Computed values

crystal  space group  method  result
AgSr$_3$SbO$_6$  R$\bar{3}$c, #167  DFT-r2SCAN  mean Bader effective charge Q$_B$ of Ag 0.52 e; mean Bader effective charge Q$_B$ of Sr 1.61 e; mean Bader effective charge Q$_B$ of Sb 2.94 e; mean Bader effective charge Q$_B$ of O -1.38 e
Ni$_7$MgSb$_2$  I4/mmm, #139  DFT-r2SCAN  mean Bader effective charge Q$_B$ of Mg 1.59 e; mean Bader effective charge Q$_B$ of Ni -0.29 e; mean Bader effective charge Q$_B$ of Sb 0.23 e
RuMoMg$_2$  P4mm, #99  DFT-r2SCAN  mean Bader effective charge Q$_B$ of Mg 1.41 e; mean Bader effective charge Q$_B$ of Mo -0.98 e; mean Bader effective charge Q$_B$ of Ru -1.85 e
GaNiFe  P3m1, #156  DFT-r2SCAN  mean Bader effective charge Q$_B$ of Fe 0.16 e; mean Bader effective charge Q$_B$ of Ni -0.35 e; mean Bader effective charge Q$_B$ of Ga 0.19 e